Simulation summary

compound & space group & system & theory & remark & result & experimental value \\
\hline
AuGaO$_{2}$ & No. 194 & - & PET-OMAD-S (machine-learned potential) & - & stiffness matrix element C44 34.00 GPa; Poisson's ratio ν$_{H}$ in the Hill approximation 0.337; v$_{L}$ (polycrystal) 4.890 km/s; speed of sound (shear waves, polycrystal) 2.428 km/s; Θ$_{D}$ (elastic) 354.8 K & - \\
K$_{2}$PdBr$_{4}$ (potassium tetrabromopalladate(II)) & No. 123 & under uniaxial strain of +2% in the [001] direction & WC & doubtful & hole conductivity effective mass (directional harmonic mean) 3.565 m0 & - \\
WTiC & I-4m2 & - & GGA-PBEsol & - & bulk resistivity at room temperature 45 uOhm cm & - \\
Ba2Cl3F & Pn-3m & - & DFT-LDA & doubtful & hole conductivity effective mass (directional harmonic mean) 1.073 m0 & - \\
CsCl-type MgAg & - & biaxially strained by +3% in the (001) plane & r²SCAN & doubtful: the k-mesh, or the interpolation on it, may be too coarse & bulk resistivity at room temperature 4 uOhm cm & unstrained MgAg (Pm-3m): resistivity 4.873 μΩ cm \\
AgAuSn & No. 160 & - & GGA-PBEsol & without LO-TO splitting & top zone-centre optical mode 148 cm-1 & - \\
WMoN & No. 160 & in the TaMoN lattice & GGA-PBEsol & without LO-TO splitting & top zone-centre optical mode 583 cm-1 & - \\
zincblende zinc oxide & - & under biaxial strain of +4.5% in the (111) plane, other dimensions fixed & HSE06@PBE & - & calculated band gap E$_{g}$ 2.1 eV & unstrained ZnO (zinc blende, F-43m): band gap 3.27 eV \\